Crystal & Case & Method & Remark & Result \\
\hline
the aqueous cleavage of the Si-Si bond of SiF-Si across the dimer of a nine-atom cage cut from Si(100) and capped with H (a cluster model of silicon) by water & 3 further explicit waters, in pure water, associative path & PBE0-D3(BJ)/SMD//B3LYP-D4 & this method missed its lab check & ΔG‡ at 25 °C (maximum rise in G from the reactants or any prior minimum) 72.0 kJ mol⁻¹; log10 of the per-bond transition state theory rate in s⁻¹ at 25 °C in pure H2O 0.2 \\
hydrolytic Si–N scission by the acid H$_{3}$O⁺(aq) in a SiF$_{3}$-N(SiH$_{3}$)$_{2}$ cluster representing silicon nitride & 2 further explicit waters, etchant at 1 mol/L, associative path & r2SCAN-D4/SMD//B3LYP-D4 & this method missed its lab check; ωB97M-V's Si-N barriers are far below those from measured etch rates & ΔG‡ at 25 °C (maximum rise in G from the reactants or any prior minimum) 68.7 kJ mol⁻¹; log10 of the reaction rate per bond in 1/s from the Eyring equation at 25 °C with 1 M etchant 0.8 \\
the aqueous cleavage of the Si-C bond of Si(OH)2F-CH2SiH3 (a cluster model of SiC or SiCO) by NH2O⁻ & 3 further explicit waters, etchant at 1 mol/L, a second alternative to the lowest path found, direct path with no adduct & LC-ωPBE-D3(BJ)/SMD//B3LYP-D4 & this method missed its lab check & ΔG‡ at 25 °C (maximum rise in G from the reactants or any prior minimum) 150.0 kJ mol⁻¹ \\
the aqueous cleavage of the B-N bond of B(NH2)(OH)-NHB(NH2)2 (a cluster model of boron nitride) by H3PO4 & 3 further explicit waters, etchant at 1 mol/L, associative path & r2SCAN-D4/SMD//B3LYP-D4 & this method missed its lab check; probably overstates the barrier, as another protonated group would leave first & ΔG‡ at 25 °C (maximum rise in G from the reactants or any prior minimum) 41.8 kJ mol⁻¹; log10 of the reaction rate per bond in 1/s from the Eyring equation at 25 °C with 1 M etchant 5.5 \\
H$_{3}$PO$_{4}$-aided aqueous hydrolysis of Si-O in Si(CH$_{2}$SiH$_{3}$)(OH)$_{2}$-OSiH$_{3}$, a cluster model of a low-κ film or a silane monolayer & 3 further explicit waters, etchant at 1 mol/L, associative path & ωB97M-V/C-PCM//B3LYP-D4 & this method missed its lab check & ΔG‡ at 25 °C (maximum rise in G from the reactants or any prior minimum) 103.4 kJ mol⁻¹; log10 of the reaction rate per bond in 1/s from the Eyring equation at 25 °C with 1 M etchant -5.3 \\
the aqueous cleavage of the W-O bond of WO2(OH)-OWO2OH (a cluster model of WO3) by F⁻ & 2 further explicit waters, etchant at 1 mol/L, a path on which the metal first binds the new group & r2SCAN-D4/SMD//B3LYP-D4 & this method missed its lab check; the metal has fewer neighbors than in many solids, so may react far more easily than its film; the metal may hold too few waters; ωB97M-V's barriers on metals are below measured ones; forms with a further bridge, which can be much lower, were left out & ΔG‡ at 25 °C (maximum rise in G from the reactants or any prior minimum) 29.0 kJ mol⁻¹; log10 of the reaction rate per bond in 1/s from the Eyring equation at 25 °C with 1 M etchant 7.7 \\
two-HF aqueous cleavage of the Si-O bond in the SiO_xN_y model cluster Si(NH$_{2}$)$_{3}$-OSiH$_{3}$ & 3 further explicit waters, etchant at 1 mol/L, its parts already together, associative path & LC-ωPBE-D3(BJ)/SMD//B3LYP-D4 & this method missed its lab check; probably overstates the barrier, as another protonated group would leave first & ΔG‡ at 25 °C (maximum rise in G from the reactants or any prior minimum) 78.9 kJ mol⁻¹; lg(k/s⁻¹) per bond from Eyring theory at 25 °C and c(preassociated etchant) = 1 mol/L -1.0 \\
Si–N bond cleavage in Si(NHSiH$_{3}$)(NH$_{2}$)$_{2}$-NHSiH$_{3}$ (a silicon nitride cluster model) by HF$_{2}$⁻ with NH$_{4}$⁺ in aqueous solution & 3 further explicit waters, etchant at 1 mol/L, its parts already together, associative path & LC-ωPBE-D3(BJ)/SMD//B3LYP-D4 & this method missed its lab check; probably overstates the barrier, as another protonated group would leave first; ωB97M-V's Si-N barriers are far below those from measured etch rates & ΔG‡ at 25 °C (maximum rise in G from the reactants or any prior minimum) 50.8 kJ mol⁻¹; lg(k/s⁻¹) per bond from Eyring theory at 25 °C and c(preassociated etchant) = 1 mol/L 3.9 \\
reaction of Sn(OH)$_{3}$–OSn(OH)$_{3}$ (model compound for SnO$_{2}$) with HF and the H$_{3}$O⁺ ion that cleaves the Sn–O linkage in water & 3 further explicit waters, etchant at 1 mol/L, its parts already together, an alternative to the lowest path found, a path on which the metal first binds the new group & ωB97M-V/C-PCM//B3LYP-D4 & this method missed its lab check; the metal has fewer neighbors than in many solids, so may react far more easily than its film; the metal may hold too few waters; ωB97M-V's barriers on metals are below measured ones; forms with a further bridge, which can be much lower, were left out & ΔG‡ at 25 °C (maximum rise in G from the reactants or any prior minimum) 46.1 kJ mol⁻¹ \\
Si–N bond cleavage by HF at SiF$_{2}$-NH in the SiF$_{2}$NH(SiH$_{2}$NH)$_{3}$ ring (silicon nitride cluster model) in aqueous solution & 3 further explicit waters, etchant at 1 mol/L, an alternative to the lowest path found, associative path & PBE0-D3(BJ)/SMD//B3LYP-D4 & this method missed its lab check; ωB97M-V's Si-N barriers are far below those from measured etch rates & ΔG‡ at 25 °C (maximum rise in G from the reactants or any prior minimum) 36.2 kJ mol⁻¹ \\
breaking of the silicon-silicon bond in SiH$_{2}$(OH)-SiH$_{3}$ (a molecular model of silicon) by the NH$_{2}$O⁻ ion in water & 3 further explicit waters, etchant at 1 mol/L, an alternative to the lowest path found, associative path & ωB97M-V/C-PCM//B3LYP-D4 & this method missed its lab check & ΔG‡ at 25 °C (maximum rise in G from the reactants or any prior minimum) 30.3 kJ mol⁻¹ \\
cleavage of the Si–N bond of the silicon nitride cluster model SiF$_{3}$-NHSiH$_{3}$ by H$_{3}$PO$_{4}$ in aqueous solution & 4 further explicit waters, etchant at 1 mol/L, an alternative to the lowest path found, associative path & r2SCAN-D4/SMD//B3LYP-D4 & this method missed its lab check; rough, as a constrained structure stands in for a saddle; ωB97M-V's Si-N barriers are far below those from measured etch rates & ΔG‡ at 25 °C (maximum rise in G from the reactants or any prior minimum) 50.1 kJ mol⁻¹ \\